DFT results

| crystal | case | functional | remark | potential energy (relative to the slab at rest and the projectile far away) [eV] |
|---|---|---|---|---|
| amorphous SiO2 with 4.1 Si-CH3 per nm² | one impact of a neutral 5 eV H atom, incident along the normal, aimed at a point 0.1 Å from the highest Si atom, on a line that passes 1.28 Å from H 1.7 Å above the top and 1.40 Å from C 0.8 Å above the top, slab at 0 K, at the moment of the greatest force on the projectile | PBEsol on r²SCAN geometries | not checked against measurements; one trajectory, not a mean; a learned potential made the glass | 3.81 |
| bare MgO(100) | one impact of a neutral 15 eV Ar atom, incident along the normal, aimed at a point 0.1 Å from the middle of the widest gap between the top atoms, on a line that passes 1.40 Å from O at the top and 1.45 Å from Mg at the top, slab at 0 K, at the moment of the greatest force on the projectile | PBEsol on r²SCAN geometries | not checked against measurements; one trajectory, not a mean | 7.69 |